Computed values

## ordered Sc0.5Al0.5N [Pmc21], -0.75% uniaxial strain along [010]
PET-MAD-S 1.6 (machine-learned potential) results
remark: doubtful: it relaxed to a cell whose proportions differ from the given one's by over 8%
volume: 12 A^3/atom

## MgPdCuGa [F-43m]
r²SCAN results
remark: without LO-TO splitting
highest phonon wavenumber at q = 0 (without LO–TO splitting): 285 1/cm

## BeCd2STe2 [P63mc]
r²SCAN results
hole eff. mass (directional harmonic avg.): 0.370 m_e

## tetragonal rutile VO2, -1% uniaxial strain along [110]
r²SCAN results
lowest zone-center optical phonon frequency (negative if imaginary): -300.1 1/cm

## RuCuAl4 [P4/mcc]
GGA-PBEsol results
mass density: 4.911 g/cm^3
mean nearest-neighbour distance: 2.522 Å
lattice parameter along the a axis: 5.836 Å
c: 5.412 Å
mean distance between the ruthenium site and the 10 closest atoms: 2.554 Å

## Na2HgSiS4 [I-42m]
PET-OMAD-S (machine-learned potential) results
remark: without LO-TO splitting
highest phonon wavenumber at q = 0 (without LO–TO splitting): 523 1/cm

## Ge4TeSeS4 [P1]
HSE results
remark: doubtful: it relaxed to a cell whose proportions differ from the given one's by over 8%
hole eff. mass (directional harmonic avg.): 1.621 m_e
G_Hill: 5.01 GPa
polycrystalline Young's modulus (Hill): 12.35 GPa
largest normal-mode wavenumber at the simulation cell's Brillouin-zone center: 428.0 1/cm
Poisson's ratio (Voigt–Reuss–Hill average): 0.233
polycrystalline P-wave velocity: 2.208 km/s

## ordered Mg0.25Cd0.75S [Pmm2]
LDA+SOC results
calculated minimum direct energy gap: 1.254 eV

## EuVNiAs2 [I-4m2]
r²SCAN results
magnetic moment: 1.6 μ_B/atom

## Y2Co2Cu [Immm]
HSEsol results
remark: doubtful
volume: 18 A^3/atom

## CdSn3O4 [Amm2], +1% biaxial strain in the (001) plane
vdW-DF2 results
strain energy: 1.300 meV atom⁻¹
average in-plane stress (σ_xx + σ_yy)/2 (tensile > 0): 1.002 GPa

## K2CdCl2Br2 [I4/mmm]
r²SCAN results
formation energy from the elements: -1.8 eV atom⁻¹

## Ba4MgZn [P4/mmm]
SCAN+rVV10 results
volume: 46 A^3/atom

## HfMoSn2S8 [C2/m], +0.75% biaxial strain in the (010) plane
r²SCAN results
volume: 23 A^3/atom

## NaIH6 [R-3m]
RPA@r2SCAN results
remark: doubtful: it includes the strain energy of another functional's geometry
formation energy from the elements: 0.9 eV atom⁻¹

## Ca4H6BrCl [C2/m], -0.75% biaxial strain in the (010) plane
DD-RSH-CAM results
calculated electronic band gap: 3.4 eV